Crystal & System & Functional & Remark & Enthalpy change from the free reactants at 298 K [kJ mol⁻¹] \\
\hline
prereaction complex for the ligand exchange GaH2(CH3)(g) + AlH3(g) → GaH3(g) + AlH2(CH3)(g) & spin singlet & PBE0-D3(BJ)//ωB97X-D3(BJ) & not checked against measurements & -134.8 \\
pre-reactive complex in the gas-phase reaction of TiBr4 with CH3C(O)OH forming Ti(CH3C(O)O)Br3 and HBr & spin singlet & PW6B95-D3(BJ)//ωB97X-D3(BJ) & not checked against measurements & -43.3 \\
an intermediate of the gas-phase ligand exchange Ta((CH3)3CN)(N(CH3)2)3 + SiH2I2 → Ta((CH3)3CN)(N(CH3)2)2I + SiH2IN(CH3)2 & singlet, with both the old and the new bonds & r2SCAN-D4//ωB97X-D3(BJ) & not checked against measurements & -28.9 \\
prereaction complex for the ligand exchange RhCl(PF3)2(g) + SiH(CH3)3(g) → RhH(PF3)2(g) + SiCl(CH3)3(g) & spin singlet & PW6B95-D3(BJ)//ωB97X-D3(BJ) & not checked against measurements & -100.1 \\
intermediate in the gas-phase ligand-exchange reaction BBr3 + AlI3 → BBr2I + AlBrI2 & total spin 0, having both the existing and the new bonds & ωB97M-V//ωB97X-D3(BJ) & not checked against measurements & -21.9 \\
the product complex of the gas-phase protolysis Ta(CH3O)5 + HCOOH → Ta(CH3O)4(HCOO) + CH3OH & singlet & r2SCAN-D4//ωB97X-D3(BJ) & not checked against measurements & -117.3 \\
the product complex of the gas-phase silylation In(CH3)3 + Si2Cl6 → In(SiCl3)(CH3)2 + SiCl3CH3 & singlet & r2SCAN-D4//ωB97X-D3(BJ) & not checked against measurements & -108.2 \\
the reactant complex of the gas-phase ligand exchange Ru(Me-amd)2(CO)2 + AlCl3 → Ru(Me-amd)Cl(CO)2 + Al(Me-amd)Cl2 & singlet; Me-amd: N,N'-dimethylacetamidinate & ωB97M-V//ωB97X-D3(BJ) & not checked against measurements & -181.3 \\
the reactant complex of the gas-phase ligand exchange AlHF2 + BH3 → AlH2F + BH2F & singlet & ωB97M-V//ωB97X-D3(BJ) & not checked against measurements & -142.9 \\
reactant complex of the gas-phase reaction MoH2Cp2 + Si(OCH3)(OSiH3)3 → MoH2(CH3O)Cp + Si(OSiH3)3(cyclo[CHCHCHCHCH]) & singlet; second reactant: a molecular model of a methoxy group; surface modeled: silica & PW6B95-D3(BJ)//ωB97X-D3(BJ) & not checked against measurements & -39.1 \\
encounter complex in the gas-phase silyl-transfer reaction between CoCl2 and SiH2Cl2 yielding Co(SiHCl2)Cl and HCl & quartet PES & PW6B95-D3(BJ)//ωB97X-D3(BJ) & not checked against measurements & -38.9 \\
the reactant complex of the gas-phase oxidative addition RhCl(CO)2 + H2S → RhH(SH)Cl(CO)2 & singlet & PW6B95-D3(BJ)//ωB97X-D3(BJ) & not checked against measurements & -106.2 \\
product complex for the gas-phase ligand-exchange reaction GeH4 + AlI3 → GeH3I + AlHI2 & spin singlet & r2SCAN-D4//ωB97X-D3(BJ) & not checked against measurements & 28.0 \\
the product complex of the gas-phase ligand exchange IrH3F3 + AlH3 → IrH4F2 + AlH2F & quartet & PBE0-D3(BJ)//ωB97X-D3(BJ) & not checked against measurements; a species has a lower, rearranged form; strong spin-orbit coupling is left out; a species is a high-lying quartet, not what would really form & -441.2 \\
reactant complex of the gas-phase ligand exchange AlH(CH3CH(CH3)O)(CH3) + AlH3 → AlH2(CH3CH(CH3)O) + AlH2(CH3) & spin singlet & ωB97M-V//ωB97X-D3(BJ) & not checked against measurements & -187.5 \\
the reactant complex of the gas-phase protolysis Ta(N(CH3)2)5 + N2H4 → Ta(N(CH3)2)4(NH2NH) + HN(CH3)2 & singlet & PBE0-D3(BJ)//ωB97X-D3(BJ) & not checked against measurements & -47.1 \\